With r2SCAN+rVV10, we obtain for monoclinic CaPbInCl5 [C2/c] a 3p orbital population per Cl atom (occupied states) of 5.6 and a centre of gravity of the occupied Cl 3p states with respect to the top of the valence band of -2.55 eV.
Calculations on monoclinic BaFe2Nb2(PO4)6 [P21/c] with r2SCAN+U yield a 5p orbital population per Ba atom (occupied states) of 6.0, a centre of gravity of the occupied Ba 5p states with respect to the top of the valence band of -10.40 eV, a 3d orbital population per Fe atom (occupied states) of 5.6, a centre of gravity of the occupied Fe 3d states with respect to the top of the valence band of -5.75 eV, a 4d orbital population per Nb atom (occupied states) of 2.5 and a centre of gravity of the occupied Nb 4d states with respect to the top of the valence band of -4.93 eV.
Calculations on rhombohedral Rh3AgIn4 [R-3m] with DFT (r2SCAN) yield a 4d orbital population per Rh atom (occupied states) of 8.5, an occupied Rh 4d band center relative to the Fermi level of -2.28 eV, a 4d orbital population per Ag atom (occupied states) of 9.7, an occupied Ag 4d band center relative to the Fermi level of -5.74 eV, a 5s orbital population per In atom (occupied states) of 1.0 and an occupied In 5s band center relative to the Fermi level of -6.81 eV.
With DFT (r2SCAN), we obtain for tetragonal Mg4AgAu5 [P4/mmm] a 4d orbital population per Ag atom (occupied states) of 9.9, an occupied Ag 4d band center relative to the Fermi level of -4.59 eV, a 5d orbital population per Au atom (occupied states) of 9.8 and an occupied Au 5d band center relative to the Fermi level of -4.92 eV.
With DFT (r2SCAN), we obtain for monoclinic BaGe2F6 [C2/c] a 5p orbital population per Ba atom (occupied states) of 6.0, a centre of gravity of the occupied Ba 5p states with respect to the top of the valence band of -11.15 eV, a 4s orbital population per Ge atom (occupied states) of 1.6, a centre of gravity of the occupied Ge 4s states with respect to the top of the valence band of -3.95 eV, a 4p orbital population per Ge atom (occupied states) of 1.1 and a centre of gravity of the occupied Ge 4p states with respect to the top of the valence band of -3.31 eV.
With r2SCAN+rVV10, we obtain for Sb(SO4)(OH)·H2O [P21/c] a 5s orbital population per Sb atom (occupied states) of 1.7, a centre of gravity of the occupied Sb 5s states with respect to the top of the valence band of -5.52 eV, a 5p orbital population per Sb atom (occupied states) of 1.4, a centre of gravity of the occupied Sb 5p states with respect to the top of the valence band of -4.25 eV, a 1s orbital population per H atom (occupied states) of 0.3 and a centre of gravity of the occupied H 1s states with respect to the top of the valence band of -7.28 eV.
Calculations on triclinic C6H12CaO14P2 [P-1] with r2SCAN+rVV10 yield a 2p orbital population per O atom (occupied states) of 4.9 and a centre of gravity of the occupied O 2p states with respect to the top of the valence band of -3.56 eV.
With DFT (r2SCAN), we obtain for Mg2Rh4Pt2B [I4/mmm] a 4d orbital population per Rh atom (occupied states) of 8.4, an occupied Rh 4d band center relative to the Fermi level of -2.48 eV, a 5d orbital population per Pt atom (occupied states) of 9.0, an occupied Pt 5d band center relative to the Fermi level of -3.73 eV, a 2p orbital population per B atom (occupied states) of 2.5 and an occupied B 2p band center relative to the Fermi level of -5.15 eV.
Calculations on orthorhombic Ca2Rh4IrB4 [Fmmm] with DFT (r2SCAN) yield a 4d orbital population per Rh atom (occupied states) of 8.3, an occupied Rh 4d band center relative to the Fermi level of -3.08 eV, a 5d orbital population per Ir atom (occupied states) of 7.9, an occupied Ir 5d band center relative to the Fermi level of -3.17 eV, a 2p orbital population per B atom (occupied states) of 2.5 and an occupied B 2p band center relative to the Fermi level of -3.86 eV.
Calculations on V3PdAg [I4mm] with DFT (r2SCAN) yield a 3d orbital population per V atom (occupied states) of 3.9, an occupied V 3d band center relative to the Fermi level of -1.86 eV, a 4d orbital population per Pd atom (occupied states) of 9.3, an occupied Pd 4d band center relative to the Fermi level of -3.39 eV, a 4d orbital population per Ag atom (occupied states) of 9.8 and an occupied Ag 4d band center relative to the Fermi level of -5.15 eV.
Calculations on TmMgIn [P-62m] with DFT (r2SCAN) yield a 5d orbital population per Tm atom (occupied states) of 2.1, an occupied Tm 5d band center relative to the Fermi level of -1.94 eV, a 5s orbital population per In atom (occupied states) of 1.3, an occupied In 5s band center relative to the Fermi level of -6.12 eV, a 5p orbital population per In atom (occupied states) of 3.2 and an occupied In 5p band center relative to the Fermi level of -2.13 eV.
With r2SCAN+U, we obtain for triclinic Cs2Cu2P6O18·8H2O [P-1] a 5p orbital population per Cs atom (occupied states) of 6.0, a centre of gravity of the occupied Cs 5p states with respect to the top of the valence band of -5.74 eV, a 3d orbital population per Cu atom (occupied states) of 9.2, a centre of gravity of the occupied Cu 3d states with respect to the top of the valence band of -2.85 eV, a 1s orbital population per H atom (occupied states) of 0.4 and a centre of gravity of the occupied H 1s states with respect to the top of the valence band of -6.86 eV.